{"formula": "scandium ruthenium phosphide Sc6RuP2", "sg": "P31m, No. 157", "case": "neutral Ru_P, supercell size: 27 atoms", "xc": "r²SCAN", "electronic density of states near the Fermi level (within about 0.4 eV) [states/eV per atom]": 0.895}
{"formula": "Cu3AsS4", "sg": "I-42m", "xc": "vdW-DF3-opt1", "electronic density of states near the Fermi level (within about 0.4 eV) [states/eV per atom]": 0.321}
{"formula": "Ta3Cu2", "sg": "I4/mmm", "case": "W substituting for Ta (14-fold site), 6.67% W", "xc": "r2SCAN+D3(BJ)+SOC", "electronic density of states near the Fermi level (within about 0.4 eV) [states/eV per atom]": 0.519}
{"formula": "iron aluminum germanide Fe3Al2Ge", "sg": "P63/mmc, No. 194", "xc": "HSE06", "electronic density of states near the Fermi level (within about 0.4 eV) [states/eV per atom]": 0.352, "spin polarization around the Fermi energy [%]": -35.22, "largest single-site spin moment (m_max) [μB]": 2.552}
{"formula": "intermetallic Pt2Co4NiAl7", "sg": "Pm, No. 6", "xc": "BEEF-vdW", "electronic density of states near the Fermi level (within about 0.4 eV) [states/eV per atom]": 0.419, "spin polarization around the Fermi energy [%]": 8.31, "largest single-site spin moment (m_max) [μB]": 0.734, "ΔH_mix relative to Pt2Ni5Al7 (P2/m) and Pt2Co5Al7 (P2/m) [meV per atom]": 2.807}
{"formula": "Ba3Rh4Sn4", "sg": "I-42m", "case": "Al substituting for Sn, 1 in 12", "xc": "PBEsol", "electronic density of states near the Fermi level (within about 0.4 eV) [states/eV per atom]": 0.579}
{"formula": "Zr2Pt2SSe7", "sg": "P3m1", "case": "P substituting for Se (site 3 of 7), 1 in 21", "xc": "r2SCAN+D3(BJ)", "electronic density of states near the Fermi level (within about 0.4 eV) [states/eV per atom]": 0.140}
{"formula": "hafnium titanium aluminum carbide Hf4Ti2Al3C3", "sg": "C2/c, No. 15", "xc": "HSE06", "electronic density of states near the Fermi level (within about 0.4 eV) [states/eV per atom]": 0.272}
{"formula": "Mg4Zn3", "sg": "R-3", "xc": "EV93", "electronic density of states near the Fermi level (within about 0.4 eV) [states/eV per atom]": 0.314}
{"formula": "RuCu3Al6", "sg": "P3m1", "case": "neutral Cu interstitial, 40-atom cell", "xc": "PBEsol", "electronic density of states near the Fermi level (within about 0.4 eV) [states/eV per atom]": 0.207}
{"formula": "radium arsenide RaAs3", "sg": "C2/m, No. 12", "case": "K_Ra, 1 of 8 replaced", "xc": "PBEsol", "electronic density of states near the Fermi level (within about 0.4 eV) [states/eV per atom]": 0.139}
{"formula": "zirconium titanium tin selenide ZrTi2SnSe8", "sg": "C2/m, No. 12", "xc": "r²SCAN", "electronic density of states near the Fermi level (within about 0.4 eV) [states/eV per atom]": 0.202}
{"formula": "lithium barium tantalum oxide Li3BaTa4O12", "sg": "Im-3, No. 204", "case": "neutral v_O, supercell size: 40 atoms", "xc": "r²SCAN", "electronic density of states near the Fermi level (within about 0.4 eV) [states/eV per atom]": 0.164}
{"formula": "strontium ruthenium silicide SrRuSi3", "sg": "I4mm, No. 107", "case": "neutral Si_Ru, supercell size: 25 atoms", "xc": "HISS", "electronic density of states near the Fermi level (within about 0.4 eV) [states/eV per atom]": 0.312}
{"formula": "magnesium rhodium boride MgRh3B", "sg": "Amm2, No. 38", "xc": "optB86b-vdW", "electronic density of states near the Fermi level (within about 0.4 eV) [states/eV per atom]": 0.656}
{"formula": "intermetallic Mg2Ag3Cd3", "sg": "P-6m2, No. 187", "case": "Au_Cd, 1 of 9 replaced", "xc": "r2SCAN+D3(BJ)", "remark": "doubtful", "electronic density of states near the Fermi level (within about 0.4 eV) [states/eV per atom]": 0.268}